crystal, space group, theory, net magnetization [Bohr magnetons per atom]
thorium zirconium iodide ThZr2I6, P63/mcm, r2SCAN+rVV10, 0.0
CrRuAs, P-62m, DFT-PBE, 0.0